First-principles data

r2SCAN+D4 predicts that triclinic NHCl4 [P-1, No. 2] has an energy of formation of 0.0 eV per atom.
r2SCANh predicts that triclinic Ag3F8 [P-1, No. 2] has an energy of formation of -1.2 eV per atom.
r2SCANh predicts that TlInS2 [Cmc21] has an energy of formation of -0.7 eV per atom.
PBE predicts that tetragonal MgAs2O6 [P4_2/mnm, No. 136] has an energy of formation of -1.4 eV per atom.
r2SCAN+rVV10 gives triclinic Na2Bi2Sc3F17 [P-1, No. 2] (spin-restricted) an energy of formation of -3.5 eV per atom.
PBE gives LuB12 [Fm-3m] an energy of formation of -0.2 eV per atom.
r²SCAN predicts that triclinic Ba3MoB2O9 [P1, No. 1] has an energy of formation of -2.8 eV per atom.
r²SCAN predicts that hexagonal Zr2Tl3C [P6_3/mmc, No. 194] (spin-restricted) has an energy of formation of -0.4 eV per atom.
r2SCAN+U predicts that scheelite-type lithium gadolinium tungstate [I-4, No. 82] has an energy of formation of -2.6 eV per atom.
r²SCAN gives monoclinic potassium disilicate (K2Si2O5) [Cm, No. 8] an energy of formation of -2.6 eV per atom. Experimentally, K2Si2O5 (phase not stated) has a formation enthalpy of -574.7 kcal/mol (single crystal, 298 K).
r2SCAN+U gives orthorhombic iron(II) chromate (FeCrO4) [Cmcm, No. 63] an energy of formation of -1.7 eV per atom.
HSE06 gives monoclinic Bi2TaO5F [Cm, No. 8] an energy of formation of -2.1 eV per atom.